DFT results

When Ca/Hf co-substituted wurtzite AlN with cation-site fractions of 16.7% Ca and 16.7% Hf ((0001) growth plane, +3% biaxial strain, disorder represented by a single quasi-random Al32Ca8Hf8N48 supercell) is calculated with r²SCAN+rVV10, the unit-cell volume per cation site is 24.83 Å³, the c/a is 1.463, the ū (cell-averaged internal parameter) is 0.4043 and the in-plane film stress, averaged over the two in-plane directions (tensile > 0) is 7.7 GPa.
We ran r²SCAN+rVV10 on layered hexagonal phase of GaN containing magnesium at 33.3% and niobium at 16.7% of the cation sites, constrained to stay flat (stress-free, Ga24Mg16Nb8N48 SQS supercell, one configuration) and found that its unit-cell volume per cation site is 23.10 Å³ and its c/a is 1.282.